Relaxed structures from a DFT study of Tc on Al's site in AlN (P63mc)

They can include metastable forms and reference structures, such as a clean host or a free molecule. Learned potentials proposed many of the starting structures, and made any amorphous part.

A periodic cell (Al79N80Tc, charge -2, net moment 4 μB), relaxed in HSE06:
160
Lattice="-12.4285 0 0 6.2142 -5.3817 9.9579 -1.5536 13.4542 0" pbc="T T T"
Al -12.428 1.783 0.004
Al -12.427 7.17 0.005
Al -3.11 7.169 0.001
Al -10.884 9.871 0.006
Al -4.652 9.872 0.006
Al -9.316 12.556 0.005
Al -6.22 12.557 0.004
Al -12.395 12.587 0.062
Al -3.141 12.588 0.063
N -7.756 -0.893 1.91
N -4.672 -0.894 1.909
N -9.311 1.799 1.89
N -6.214 1.789 1.885
N -3.116 1.807 1.902
N 0.001 1.794 1.911
N -10.878 4.481 1.881
N -7.764 4.486 1.882
N -4.659 4.484 1.878
N -1.554 4.484 1.898
N -9.322 7.175 1.885
N -6.213 7.177 1.883
N -3.11 7.161 1.9
N 0.003 7.161 1.903
N -1.553 9.812 1.937
N -10.876 9.867 1.908
N -7.768 9.869 1.891
N -4.659 9.866 1.908
N -10.818 -0.864 1.972
N -1.611 -0.863 1.972
Al -1.553 11.66 2.375
Al -10.862 0.914 2.512
Al -7.766 0.901 2.492
Al -4.664 0.899 2.491
Al -1.564 0.914 2.512
Al -9.324 3.589 2.467
Al -6.207 3.584 2.465
Al -3.112 3.595 2.488
Al 0.001 3.59 2.488
Al -10.872 6.272 2.483
Al -7.766 6.283 2.479
Al -4.664 6.274 2.482
Al -1.554 6.278 2.496
Al -9.32 8.97 2.484
Al -6.215 8.971 2.483
Al -3.109 8.956 2.501
Al 0.002 8.956 2.503
Al -10.857 11.659 2.515
Al -7.768 11.659 2.496
Al -4.678 11.658 2.513
N -9.343 3.581 4.342
N -6.191 3.577 4.34
N -9.309 -1.799 4.41
N -6.215 -1.79 4.396
N -3.119 -1.801 4.409
N 0 -1.799 4.351
N -7.768 0.905 4.394
N -4.66 0.897 4.391
N -1.555 0.91 4.408
N 1.554 0.91 4.407
N -3.105 3.589 4.387
N -0.004 3.591 4.386
N -7.767 6.276 4.359
N -4.658 6.267 4.363
N -1.554 6.278 4.394
N 1.551 6.268 4.365
N -9.314 8.98 4.365
N -6.222 8.98 4.364
N -3.119 8.957 4.404
N 0.012 8.958 4.405
Al -7.767 4.465 4.925
Al -7.766 -0.891 4.989
Al -4.663 -0.897 4.988
Al -1.546 -0.905 4.951
Al 1.545 -0.903 4.953
Al -9.32 1.81 4.996
Al -6.213 1.807 4.99
Al -3.111 1.799 4.984
Al 0.001 1.802 4.986
Al -4.667 4.487 4.975
Al -1.554 4.487 4.983
Al 1.56 4.487 4.975
Al -9.319 7.177 4.988
Al -6.216 7.177 4.987
Al -3.12 7.162 4.998
Al 0.013 7.163 4.999
Al -7.769 9.86 4.982
Al -4.673 9.853 4.994
Al -1.554 9.865 4.958
Al 1.567 9.856 4.996
N -7.767 4.212 6.721
N -6.056 7.275 6.801
N 2.949 7.276 6.802
N -6.214 -3.576 6.88
N -3.098 -3.566 6.889
N -0.001 -3.597 6.87
N 3.1 -3.561 6.89
N -7.765 -0.889 6.886
N -4.657 -0.9 6.886
N -1.547 -0.894 6.865
N 1.541 -0.901 6.866
N -6.189 1.768 6.885
N -3.105 1.791 6.883
N -0.004 1.796 6.883
N 3.085 1.768 6.89
N -4.649 4.472 6.87
N -1.554 4.475 6.882
N 1.543 4.473 6.871
N -3.092 7.154 6.892
N -0.014 7.157 6.894
Al -6.216 -1.797 7.469
Al -3.098 -1.791 7.459
Al -0.002 -1.806 7.45
Al 3.102 -1.784 7.458
Al -7.766 0.912 7.465
Al -4.656 0.89 7.471
Al -1.552 0.895 7.457
Al 1.545 0.888 7.46
Al -6.221 3.594 7.475
Al -3.111 3.589 7.467
Al 0.004 3.591 7.468
Al 3.114 3.594 7.475
Al -4.698 6.277 7.481
Al -1.553 6.272 7.474
Al 1.592 6.278 7.481
Al -6.217 8.954 7.467
Al -3.114 8.952 7.455
Al 0.009 8.956 7.456
Al 3.109 8.955 7.469
Tc -7.767 6.089 7.722
N -4.65 -4.469 9.381
N -1.55 -4.487 9.364
N 1.552 -4.484 9.367
N 4.649 -4.467 9.384
N -6.216 -1.797 9.371
N -3.101 -1.787 9.362
N -0.002 -1.797 9.356
N 3.104 -1.784 9.363
N -4.656 0.89 9.369
N -1.553 0.899 9.358
N 1.547 0.891 9.363
N 4.662 0.894 9.37
N -6.201 3.566 9.387
N -3.108 3.589 9.369
N 0 3.592 9.369
N 3.094 3.567 9.387
N -4.647 6.284 9.397
N -1.554 6.276 9.377
N 1.54 6.284 9.397
N 4.66 6.342 9.838
Al -3.1 -3.584 9.947
Al -0.001 -3.592 9.944
Al -4.661 -0.902 9.947
Al -1.55 -0.893 9.945
Al 1.551 -0.897 9.944
Al -3.108 1.796 9.949
Al 0.002 1.798 9.947
Al 3.101 -3.578 9.953
Al 4.66 -0.897 9.954
Al -1.554 4.486 9.954
Al 4.661 4.496 9.952

A periodic cell (Al79N80Tc), relaxed in HSE06:
160
Lattice="-12.4285 0 0 6.2142 -5.3817 9.9579 -1.5536 13.4542 0" pbc="T T T"
Al -12.455 1.838 0.021
Al -9.295 1.837 0.021
Al -6.211 1.795 0
Al -3.111 1.797 -0.001
Al -7.757 4.495 0.006
Al -4.663 4.483 0.003
Al -1.562 4.497 0.001
Al -12.43 7.172 0
Al -9.311 7.162 0.006
Al -6.212 7.175 0.004
Al -3.119 7.163 0.006
Al -10.852 9.822 0.022
Al -1.578 9.822 0.021
Al -7.763 9.862 0.004
Al -4.665 9.863 0.003
Al -9.276 12.559 0.023
Al -6.214 12.559 0.005
Al -3.152 12.56 0.023
N -10.875 -0.897 1.862
N -7.758 -0.895 1.909
N -4.66 -0.896 1.904
N -1.563 -0.894 1.908
N -9.313 1.802 1.907
N -6.212 1.793 1.899
N -3.109 1.795 1.9
N -0.008 1.803 1.907
N -10.875 4.485 1.899
N -7.765 4.489 1.909
N -4.661 4.486 1.907
N -1.555 4.487 1.901
N -9.315 7.17 1.909
N -6.213 7.174 1.908
N -3.113 7.17 1.909
N -0.001 7.174 1.9
N -10.872 9.854 1.908
N -7.764 9.864 1.908
N -4.664 9.864 1.907
N -1.557 9.854 1.907
Al -10.875 0.881 2.455
Al -7.766 0.898 2.495
Al -4.66 0.897 2.492
Al -1.555 0.898 2.494
Al -9.323 3.592 2.494
Al -6.214 3.585 2.49
Al -3.106 3.587 2.49
Al 0 3.593 2.496
Al -10.876 6.277 2.488
Al -7.762 6.28 2.505
Al -4.665 6.278 2.504
Al -1.554 6.278 2.491
Al -9.318 8.967 2.494
Al -6.214 8.965 2.502
Al -3.11 8.968 2.494
Al 0 8.967 2.495
Al -10.89 11.668 2.457
Al -7.765 11.659 2.496
Al -4.663 11.66 2.496
Al -1.539 11.668 2.456
N -9.323 -1.793 4.374
N -6.213 -1.792 4.392
N -3.109 -1.792 4.392
N 0.001 -1.794 4.374
N -7.767 0.899 4.392
N -4.66 0.897 4.393
N -1.554 0.898 4.391
N 1.553 0.896 4.373
N -9.324 3.589 4.39
N -6.214 3.583 4.387
N -3.105 3.586 4.389
N 0 3.591 4.394
N -7.761 6.282 4.415
N -4.668 6.281 4.414
N -1.553 6.277 4.389
N 1.552 6.277 4.387
N -9.322 8.97 4.389
N -6.214 8.961 4.413
N -3.106 8.97 4.389
N 0 8.968 4.392
Al -7.774 -0.898 4.971
Al -4.66 -0.896 4.982
Al -1.548 -0.898 4.971
Al 1.553 -0.897 4.964
Al -9.327 1.79 4.97
Al -6.215 1.791 4.983
Al -3.106 1.792 4.981
Al 0.004 1.792 4.971
Al -7.768 4.474 4.976
Al -4.66 4.474 4.976
Al -1.554 4.484 4.982
Al 1.553 4.486 4.982
Al -9.329 7.179 4.975
Al -6.214 7.175 5.02
Al -3.1 7.179 4.975
Al 0 7.176 4.978
Al -7.775 9.87 4.976
Al -4.654 9.871 4.976
Al -1.552 9.872 4.973
Al 1.552 9.872 4.973
N -6.228 -3.578 6.868
N -3.093 -3.578 6.868
N 0.001 -3.586 6.877
N 3.106 -3.585 6.877
N -7.773 -0.894 6.874
N -4.66 -0.898 6.883
N -1.547 -0.895 6.873
N 1.553 -0.898 6.871
N -6.214 1.791 6.883
N -3.104 1.788 6.88
N 0.003 1.794 6.875
N 3.102 1.789 6.873
N -7.77 4.466 6.868
N -4.658 4.465 6.868
N -1.554 4.484 6.883
N 1.554 4.485 6.882
N -9.336 7.182 6.867
N -3.092 7.181 6.867
N 0 7.176 6.877
N -6.214 7.175 6.982
Al -6.221 -1.786 7.466
Al -3.099 -1.786 7.468
Al 0.002 -1.793 7.465
Al 3.104 -1.792 7.464
Al -7.773 0.898 7.465
Al -4.659 0.897 7.471
Al -1.548 0.896 7.466
Al 1.552 0.893 7.465
Al -6.214 3.585 7.469
Al -3.103 3.578 7.472
Al 0.001 3.585 7.47
Al 3.102 3.578 7.469
Al -7.815 6.251 7.452
Al -4.614 6.251 7.453
Al -1.547 6.278 7.47
Al 1.547 6.279 7.47
Al -6.214 9.024 7.454
Al -3.105 8.97 7.467
Al 0 8.971 7.464
Al 3.105 8.971 7.467
N -4.661 -4.311 9.333
N -4.515 6.192 9.332
N 4.514 6.193 9.331
N -1.556 -4.486 9.371
N 1.554 -4.484 9.367
N 4.662 -4.485 9.371
N -6.228 -1.767 9.366
N -3.093 -1.767 9.369
N 0.001 -1.795 9.37
N 3.105 -1.792 9.368
N -4.659 0.901 9.372
N -1.544 0.897 9.368
N 1.548 0.889 9.368
N 4.654 0.904 9.368
N -6.215 3.591 9.372
N -3.091 3.564 9.372
N 0.001 3.583 9.371
N 3.089 3.564 9.37
N -1.534 6.274 9.37
N 1.534 6.275 9.369
Tc -6.214 7.176 9.625
Al -4.661 -0.893 9.957

A periodic cell (Al79N80Tc, charge +2, net moment 2 μB), relaxed in HSE06:
160
Lattice="-12.4285 0 0 6.2142 -5.3817 9.9579 -1.5536 13.4542 0" pbc="T T T"
Al -12.432 1.794 0.005
Al -6.21 1.795 -0.001
Al -3.105 1.797 0.007
Al -4.657 4.48 0.001
Al -1.557 4.481 0.002
Al -3.108 12.562 0.004
N -10.882 -0.893 1.894
N -7.768 -0.897 1.897
N -4.653 -0.893 1.897
N -1.554 -0.894 1.902
N -9.324 1.791 1.898
N -6.211 1.789 1.902
N -3.104 1.795 1.906
N -0.004 1.792 1.903
N -10.876 4.476 1.898
N -7.767 4.475 1.898
N -4.659 4.482 1.905
N -1.554 4.483 1.905
N -9.321 7.143 1.886
N -6.212 7.174 1.899
N -3.107 7.179 1.902
N -0.001 7.175 1.899
N -10.903 9.883 1.885
N -7.739 9.883 1.886
N -4.657 9.874 1.893
N -1.557 9.874 1.893
Tc -9.321 8.97 2.379
Al -10.881 0.907 2.491
Al -7.768 0.913 2.489
Al -4.652 0.908 2.495
Al -1.555 0.898 2.498
Al -9.322 3.578 2.491
Al -6.205 3.578 2.492
Al -3.106 3.585 2.498
Al -0.009 3.578 2.495
Al -10.936 6.229 2.508
Al -7.707 6.229 2.508
Al -4.647 6.267 2.492
Al -1.567 6.268 2.493
Al -6.144 8.942 2.508
Al -0.071 8.942 2.508
Al -3.107 8.97 2.488
Al -10.887 11.739 2.509
Al -7.756 11.738 2.509
Al -4.653 11.668 2.494
Al -1.56 11.668 2.493
N -9.322 8.97 4.321
N -9.321 -1.791 4.385
N -6.215 -1.791 4.386
N -3.108 -1.795 4.39
N 0.001 -1.794 4.389
N -7.768 0.895 4.387
N -4.659 0.897 4.396
N -1.555 0.897 4.399
N 1.554 0.897 4.389
N -9.321 3.588 4.389
N -6.213 3.588 4.395
N -3.107 3.589 4.405
N -0.002 3.589 4.396
N -7.766 6.278 4.385
N -4.662 6.279 4.394
N -1.552 6.279 4.394
N 1.551 6.278 4.386
N -6.213 8.969 4.385
N -3.107 8.97 4.386
N -0.002 8.969 4.385
Al -7.769 -0.887 4.991
Al -4.651 -0.891 4.986
Al -1.553 -0.897 4.982
Al 1.543 -0.888 4.987
Al -9.322 1.792 4.981
Al -6.215 1.792 4.98
Al -3.106 1.794 4.987
Al 0 1.792 4.98
Al -7.768 4.472 4.984
Al -4.66 4.483 4.986
Al -1.554 4.484 4.987
Al 1.553 4.472 4.985
Al -9.322 7.129 4.989
Al -6.208 7.172 4.989
Al -3.107 7.178 4.98
Al -0.007 7.173 4.99
Al -7.727 9.891 4.99
Al -4.65 9.872 4.987
Al -1.564 9.873 4.987
Al 1.512 9.892 4.99
N -6.223 -3.592 6.865
N -3.109 -3.589 6.88
N 0.003 -3.589 6.879
N 3.115 -3.592 6.865
N -7.768 -0.899 6.88
N -4.664 -0.903 6.881
N -1.552 -0.903 6.881
N 1.557 -0.901 6.88
N -6.218 1.791 6.881
N -3.108 1.792 6.902
N 0.005 1.791 6.882
N 3.108 1.793 6.879
N -7.771 4.489 6.879
N -4.661 4.486 6.9
N -1.553 4.486 6.901
N 1.557 4.489 6.88
N -9.321 7.185 6.864
N -6.218 7.179 6.879
N -3.107 7.18 6.88
N 0.004 7.179 6.88
Al -6.219 -1.794 7.472
Al -3.106 -1.795 7.47
Al 0.003 -1.796 7.471
Al 3.108 -1.792 7.474
Al -7.772 0.895 7.47
Al -4.672 0.888 7.459
Al -1.543 0.887 7.457
Al 1.558 0.893 7.469
Al -6.226 3.583 7.457
Al -3.107 3.587 7.456
Al 0.012 3.582 7.458
Al 3.107 3.585 7.467
Al -7.768 6.28 7.469
Al -4.661 6.291 7.458
Al -1.553 6.291 7.459
Al 1.553 6.28 7.47
Al -6.214 8.972 7.471
Al -3.106 8.975 7.47
Al 0 8.972 7.472
Al 3.106 8.971 7.481
N -4.665 -4.479 9.367
N -1.553 -4.481 9.37
N 1.558 -4.48 9.368
N 4.659 -4.484 9.369
N -6.218 -1.798 9.368
N -3.108 -1.793 9.37
N 0.004 -1.795 9.37
N 3.108 -1.797 9.369
N -4.67 0.89 9.369
N -1.545 0.89 9.369
N 1.556 0.894 9.371
N 4.659 0.893 9.371
N -6.224 3.584 9.367
N -3.107 3.589 9.419
N 0.009 3.584 9.368
N 3.107 3.586 9.367
N -7.771 6.282 9.366
N -4.663 6.29 9.367
N -1.551 6.29 9.368
N 1.556 6.281 9.367
Al -6.225 1.787 9.949
Al -3.107 1.759 9.868
Al 0.011 1.786 9.948
Al -4.69 4.502 9.869
Al -1.524 4.502 9.869
Al 1.564 4.489 9.948
Al 4.65 4.49 9.947
Al -3.107 7.188 9.948
Al -3.109 -3.587 9.955
Al -4.665 -0.911 9.951
Al -1.549 -0.911 9.951
Al 3.107 1.791 9.955
Al -6.225 7.187 9.95
Al 0.011 7.187 9.951

A periodic cell (Al79N80Tc, charge +1, net moment 1 μB), relaxed in HSE06:
160
Lattice="-12.4285 0 0 6.2142 -5.3817 9.9579 -1.5536 13.4542 0" pbc="T T T"
Al -12.433 1.795 0
Al -3.104 1.797 0.001
Al -4.657 4.48 0
Al -1.555 4.481 -0.001
Al -3.107 7.172 0
N -10.887 -0.885 1.892
N -7.767 -0.907 1.898
N -4.646 -0.884 1.895
N -1.553 -0.893 1.899
N -9.322 1.789 1.898
N -6.21 1.788 1.902
N -3.103 1.798 1.902
N -0.005 1.795 1.901
N -10.88 4.471 1.898
N -7.762 4.47 1.899
N -4.658 4.48 1.903
N -1.554 4.482 1.902
N -9.321 7.089 1.872
N -6.212 7.171 1.903
N -3.107 7.175 1.904
N -0.001 7.172 1.902
N -10.978 9.905 1.874
N -7.663 9.905 1.874
N -4.647 9.871 1.894
N -1.567 9.871 1.894
Tc -9.32 9.032 2.261
Al -10.882 0.908 2.489
Al -7.767 0.904 2.487
Al -4.65 0.908 2.494
Al -1.555 0.899 2.494
Al -9.322 3.581 2.488
Al -6.207 3.579 2.493
Al -3.105 3.587 2.497
Al -0.008 3.582 2.494
Al -10.902 6.243 2.507
Al -7.74 6.243 2.507
Al -4.653 6.267 2.494
Al -1.56 6.268 2.494
Al -6.144 8.945 2.515
Al -0.069 8.946 2.515
Al -3.107 8.968 2.492
Al -10.897 11.721 2.505
Al -7.744 11.722 2.506
Al -4.653 11.665 2.49
Al -1.56 11.666 2.49
N -9.321 8.975 4.331
N -9.325 -1.787 4.385
N -6.21 -1.787 4.386
N -3.106 -1.795 4.389
N 0 -1.794 4.388
N -7.768 0.895 4.385
N -4.656 0.899 4.396
N -1.556 0.898 4.397
N 1.553 0.898 4.388
N -9.321 3.587 4.387
N -6.211 3.587 4.396
N -3.106 3.588 4.402
N -0.003 3.589 4.397
N -7.763 6.276 4.391
N -4.66 6.275 4.397
N -1.553 6.276 4.397
N 1.549 6.276 4.391
N -6.207 8.968 4.395
N -3.107 8.97 4.39
N -0.006 8.968 4.394
Al -7.768 -0.893 4.983
Al -4.652 -0.894 4.984
Al -1.553 -0.897 4.98
Al 1.547 -0.892 4.985
Al -9.322 1.792 4.978
Al -6.215 1.791 4.978
Al -3.105 1.796 4.991
Al 0.001 1.792 4.979
Al -7.769 4.479 4.98
Al -4.658 4.482 4.99
Al -1.555 4.483 4.99
Al 1.555 4.48 4.981
Al -9.321 7.172 4.957
Al -6.212 7.173 4.986
Al -3.107 7.177 4.98
Al -0.002 7.173 4.986
Al -7.763 9.875 4.966
Al -4.654 9.871 4.988
Al -1.559 9.871 4.988
Al 1.549 9.875 4.966
N -6.219 -3.59 6.862
N -3.106 -3.587 6.883
N 0.001 -3.588 6.882
N 3.113 -3.59 6.862
N -7.768 -0.899 6.877
N -4.66 -0.901 6.879
N -1.552 -0.9 6.879
N 1.555 -0.899 6.88
N -6.217 1.79 6.877
N -3.107 1.798 6.904
N 0.004 1.791 6.878
N 3.108 1.792 6.877
N -7.77 4.486 6.877
N -4.657 4.482 6.905
N -1.556 4.483 6.906
N 1.557 4.486 6.877
N -9.321 7.183 6.86
N -6.216 7.177 6.88
N -3.106 7.179 6.879
N 0.003 7.177 6.88
Al -6.217 -1.797 7.465
Al -3.106 -1.794 7.471
Al 0.002 -1.794 7.471
Al 3.109 -1.796 7.466
Al -7.771 0.894 7.468
Al -4.669 0.89 7.463
Al -1.544 0.89 7.462
Al 1.558 0.894 7.469
Al -6.226 3.581 7.458
Al -3.107 3.587 7.485
Al 0.013 3.582 7.459
Al 3.108 3.584 7.465
Al -7.772 6.281 7.461
Al -4.662 6.29 7.46
Al -1.551 6.291 7.461
Al 1.559 6.281 7.461
Al -6.218 8.973 7.463
Al -3.106 8.973 7.471
Al 0.004 8.973 7.464
Al 3.107 8.97 7.467
N -4.665 -4.478 9.363
N -1.552 -4.482 9.372
N 1.559 -4.479 9.364
N 4.66 -4.484 9.364
N -6.218 -1.797 9.364
N -3.107 -1.792 9.371
N 0.004 -1.796 9.37
N 3.108 -1.796 9.365
N -4.672 0.889 9.362
N -1.542 0.889 9.362
N 1.557 0.893 9.371
N 4.659 0.894 9.37
N -6.229 3.581 9.359
N 0.015 3.581 9.36
N 3.108 3.583 9.365
N -7.771 6.28 9.363
N -4.664 6.294 9.362
N -1.549 6.294 9.363
N 1.557 6.279 9.364
N -3.107 3.592 9.462
Al -3.107 1.745 9.921
Al -4.707 4.51 9.897
Al -1.507 4.509 9.897
Al 1.565 4.487 9.95
Al 4.65 4.487 9.95
Al -6.225 7.188 9.948
Al 0.012 7.188 9.95
Al -3.109 -3.587 9.954
Al 0.005 -3.588 9.957
Al -4.667 -0.907 9.954
Al -1.548 -0.907 9.956
Al -6.221 1.788 9.954
Al 0.008 1.787 9.954
Al -3.107 7.182 9.951
Al 3.107 7.179 9.957

A periodic cell (Al79N80Tc, charge +1, net moment 1 μB), relaxed in HSE06:
160
Lattice="-12.4285 0 0 6.2142 -5.3817 9.9579 -1.5536 13.4542 0" pbc="T T T"
Al -12.457 1.836 0.014
Al -9.274 1.838 0.023
Al -6.203 1.799 0
Al -3.112 1.802 -0.001
Al -10.871 4.491 -0.001
Al -7.757 4.496 0.006
Al -4.66 4.485 0.005
Al -1.558 4.494 -0.001
Al -9.313 7.167 0.004
Al -6.213 7.174 0.007
Al -3.117 7.16 0.005
Al -10.856 9.825 0.015
Al -1.573 9.788 0.023
Al -7.762 9.862 0.004
Al -4.67 9.858 0.005
Al -9.272 12.572 0.022
Al -6.218 12.559 0.002
Al -3.178 12.577 0.022
N -10.879 -0.899 1.84
N -7.763 -0.894 1.905
N -4.661 -0.896 1.9
N -1.56 -0.897 1.9
N -9.315 1.797 1.905
N -6.212 1.793 1.899
N -3.105 1.793 1.897
N -0.003 1.798 1.895
N -10.874 4.484 1.898
N -7.765 4.487 1.909
N -4.659 4.486 1.908
N -1.552 4.485 1.898
N -9.317 7.173 1.908
N -6.213 7.175 1.913
N -3.11 7.172 1.907
N 0 7.176 1.897
N -10.873 9.86 1.898
N -7.765 9.866 1.907
N -4.663 9.865 1.907
N -1.556 9.858 1.902
Al -10.878 0.903 2.471
Al -7.762 0.9 2.498
Al -4.659 0.898 2.491
Al -1.555 0.901 2.495
Al -9.322 3.593 2.494
Al -6.212 3.586 2.49
Al -3.104 3.587 2.489
Al 0.001 3.594 2.493
Al -10.875 6.277 2.487
Al -7.764 6.279 2.502
Al -4.663 6.277 2.501
Al -1.552 6.277 2.489
Al -9.317 8.967 2.492
Al -6.214 8.966 2.5
Al -3.113 8.964 2.496
Al 0.001 8.964 2.495
Al -10.872 11.656 2.47
Al -7.763 11.66 2.496
Al -4.668 11.658 2.496
Al -1.561 11.656 2.479
N -9.327 -1.79 4.371
N -6.213 -1.791 4.391
N -3.105 -1.791 4.39
N 0.006 -1.791 4.373
N -7.767 0.898 4.392
N -4.658 0.897 4.39
N -1.551 0.898 4.387
N 1.553 0.891 4.371
N -9.325 3.586 4.39
N -6.213 3.584 4.39
N -3.103 3.586 4.388
N 0.001 3.586 4.389
N -7.764 6.28 4.418
N -4.665 6.281 4.415
N -1.551 6.277 4.387
N 1.551 6.277 4.387
N -9.324 8.973 4.389
N -6.213 8.965 4.415
N -3.104 8.972 4.39
N 0.001 8.97 4.389
Al -7.772 -0.895 4.973
Al -4.659 -0.894 4.98
Al -1.549 -0.894 4.975
Al 1.554 -0.896 4.977
Al -9.325 1.789 4.973
Al -6.212 1.79 4.98
Al -3.104 1.792 4.979
Al 0.003 1.792 4.975
Al -7.769 4.47 4.971
Al -4.658 4.473 4.972
Al -1.552 4.483 4.978
Al 1.551 4.483 4.978
Al -9.334 7.18 4.969
Al -6.213 7.175 4.997
Al -3.096 7.179 4.972
Al -0.001 7.175 4.976
Al -7.776 9.874 4.972
Al -4.651 9.874 4.973
Al -1.549 9.87 4.976
Al 1.55 9.872 4.974
N -6.224 -3.579 6.872
N -3.093 -3.578 6.871
N 0.004 -3.583 6.876
N 3.107 -3.584 6.876
N -7.772 -0.896 6.874
N -4.658 -0.898 6.88
N -1.545 -0.895 6.874
N 1.554 -0.898 6.875
N -6.213 1.79 6.881
N -3.103 1.789 6.878
N 0.004 1.793 6.875
N 3.103 1.787 6.874
N -7.772 4.467 6.874
N -4.658 4.47 6.873
N -1.552 4.484 6.88
N 1.553 4.484 6.88
N -9.336 7.18 6.872
N -3.093 7.182 6.87
N 0 7.178 6.876
N -6.216 7.175 6.975
Al -7.813 6.251 7.402
Al -4.616 6.254 7.426
Al -6.211 9.022 7.421
Al -6.218 -1.781 7.461
Al -3.098 -1.782 7.465
Al 0.004 -1.791 7.469
Al 3.106 -1.79 7.467
Al -7.771 0.897 7.464
Al -4.657 0.897 7.468
Al -1.547 0.897 7.467
Al 1.551 0.893 7.469
Al -6.212 3.579 7.463
Al -3.098 3.577 7.466
Al 0 3.583 7.468
Al 3.096 3.573 7.464
Al -1.545 6.277 7.464
Al 1.541 6.275 7.463
Al -3.098 8.974 7.464
Al 0.001 8.972 7.463
Al 3.102 8.975 7.46
N -4.64 -4.386 9.34
N -7.868 6.215 9.347
N -4.576 6.246 9.34
N -1.548 -4.483 9.369
N 1.558 -4.486 9.366
N 4.667 -4.485 9.366
N -6.216 -1.778 9.362
N -3.097 -1.777 9.367
N 0.002 -1.793 9.371
N 3.108 -1.791 9.368
N -4.656 0.901 9.369
N -1.547 0.899 9.369
N 1.549 0.892 9.371
N 4.658 0.902 9.367
N -6.212 3.592 9.368
N -3.097 3.579 9.368
N -0.001 3.583 9.371
N 3.092 3.571 9.368
N -1.544 6.274 9.366
N 1.539 6.271 9.365
Tc -6.27 7.161 9.727
Al -6.212 1.785 9.956

A periodic cell (Al79N80Tc, net moment 4 μB), relaxed in HSE06:
160
Lattice="-12.4285 0 0 6.2142 -5.3817 9.9579 -1.5536 13.4542 0" pbc="T T T"
Al -12.428 1.797 0.002
Al -9.315 1.797 0.003
Al -6.215 1.791 -0.001
Al -3.112 1.801 0.002
Al -10.874 4.482 0.003
Al -7.766 4.49 0.016
Al -4.663 4.483 0.004
Al -1.553 4.485 0
Al -12.426 7.168 0.002
Al -9.317 7.173 0.015
Al -6.218 7.175 0.016
Al -3.109 7.169 0.002
Al -1.553 9.838 0.004
Al -10.875 9.865 0.003
Al -7.767 9.867 0.003
Al -4.66 9.866 0.003
Al -12.406 12.571 0.002
Al -9.316 12.558 0.005
Al -6.218 12.559 0.004
Al -3.129 12.572 0.002
N -10.875 -0.897 1.899
N -7.767 -0.896 1.905
N -4.66 -0.897 1.903
N -1.553 -0.896 1.899
N -9.32 1.791 1.901
N -6.214 1.79 1.899
N -3.107 1.794 1.902
N 0 1.794 1.901
N -10.878 4.481 1.899
N -7.767 4.491 1.925
N -4.658 4.482 1.9
N -1.553 4.484 1.9
N -9.315 7.173 1.924
N -6.219 7.173 1.925
N -3.105 7.175 1.9
N -0.001 7.175 1.9
N -10.877 9.868 1.901
N -7.767 9.87 1.9
N -4.657 9.867 1.901
N -1.553 9.864 1.902
Al -10.876 0.898 2.49
Al -7.767 0.898 2.494
Al -4.659 0.896 2.492
Al -1.553 0.899 2.491
Al -9.328 3.582 2.487
Al -6.206 3.581 2.487
Al -3.104 3.586 2.492
Al -0.002 3.586 2.492
Al -10.882 6.273 2.486
Al -7.767 6.279 2.529
Al -4.653 6.274 2.487
Al -1.553 6.277 2.49
Al -9.321 8.979 2.487
Al -6.213 8.979 2.487
Al -3.108 8.967 2.493
Al 0.001 8.968 2.493
Al -10.875 11.662 2.491
Al -7.767 11.664 2.492
Al -4.66 11.661 2.491
Al -1.554 11.66 2.489
N -9.325 -1.786 4.389
N -6.213 -1.787 4.392
N -3.103 -1.789 4.389
N -0.001 -1.795 4.389
N -7.768 0.9 4.395
N -4.655 0.894 4.39
N -1.553 0.897 4.39
N 1.548 0.894 4.388
N -9.336 3.576 4.379
N -6.199 3.575 4.379
N -3.103 3.584 4.391
N -0.003 3.585 4.391
N -4.646 6.271 4.379
N -1.553 6.275 4.387
N 1.539 6.271 4.378
N -9.324 8.99 4.378
N -6.211 8.989 4.379
N -3.107 8.968 4.394
N 0 8.969 4.394
N -7.768 6.278 4.485
Al -7.769 -0.895 4.982
Al -4.656 -0.897 4.982
Al -1.551 -0.894 4.982
Al 1.549 -0.896 4.982
Al -9.329 1.785 4.985
Al -6.207 1.784 4.986
Al -3.105 1.792 4.982
Al -0.002 1.793 4.982
Al -7.768 4.428 4.962
Al -4.656 4.481 4.978
Al -1.553 4.483 4.982
Al 1.549 4.482 4.978
Al -9.368 7.204 4.963
Al -6.167 7.204 4.964
Al -3.1 7.173 4.984
Al -0.007 7.174 4.984
Al -7.767 9.873 4.978
Al -4.655 9.876 4.985
Al -1.554 9.867 4.984
Al 1.549 9.877 4.984
N -7.767 4.273 6.836
N -6.039 7.281 6.836
N 2.933 7.282 6.836
N -6.213 -3.578 6.877
N -3.086 -3.555 6.883
N -0.001 -3.585 6.883
N 3.089 -3.553 6.881
N -7.769 -0.896 6.881
N -4.652 -0.902 6.884
N -1.547 -0.887 6.883
N 1.541 -0.897 6.883
N -6.192 1.759 6.884
N -3.102 1.79 6.884
N -0.003 1.794 6.883
N 3.085 1.759 6.884
N -4.652 4.478 6.88
N -1.553 4.48 6.885
N 1.547 4.48 6.879
N -3.081 7.173 6.881
N -0.027 7.175 6.881
Tc -7.768 6.271 7.399
Al -6.213 -1.786 7.467
Al -3.094 -1.78 7.477
Al -0.004 -1.796 7.474
Al 3.098 -1.777 7.471
Al -7.768 0.896 7.467
Al -4.647 0.884 7.477
Al -1.55 0.899 7.476
Al 1.538 0.886 7.477
Al -6.189 3.55 7.474
Al 3.082 3.55 7.474
Al -3.102 3.581 7.473
Al -0.004 3.583 7.473
Al -4.623 6.274 7.474
Al -1.553 6.275 7.475
Al 1.517 6.276 7.474
Al -6.195 9.011 7.473
Al -3.106 8.968 7.467
Al -0.001 8.971 7.466
Al 3.089 9.012 7.473
N -4.657 -4.475 9.373
N -1.553 -4.486 9.37
N 1.554 -4.484 9.37
N 4.657 -4.474 9.373
N -6.214 -1.792 9.369
N -3.101 -1.788 9.38
N -0.004 -1.793 9.378
N 3.105 -1.788 9.372
N -4.653 0.895 9.38
N -1.552 0.898 9.38
N 1.546 0.896 9.38
N 4.661 0.897 9.37
N -6.209 3.579 9.373
N -3.106 3.584 9.377
N 0 3.585 9.377
N 3.102 3.58 9.373
N -7.767 6.277 9.409
N -4.652 6.277 9.374
N -1.553 6.276 9.375
N 1.546 6.278 9.373
